Calculated properties

compound  system  functional  zero-point energy [eV]
gaseous MgCl(NiPr2)⁺  doublet, cation of: chloro(diisopropylamido)magnesium  ωB97X-D3(BJ)  5.331
gaseous NiH(dmamp)⁺  doublet, cation of: (1-dimethylamino-2-methyl-2-propoxo)hydridonickel  ωB97X-D3(BJ)  5.685